DFT results

| Compound | Symmetry | Functional | Remark | Maximum zone-center phonon frequency (no LO-TO splitting) [cm^-1] |
|---|---|---|---|---|
| Ba2ScAgO4 | P4/mmm | DFT-LDA | without LO-TO splitting | 649 |
| SnSe2 | R-3m | BEEF-vdW | without LO-TO splitting | 237 |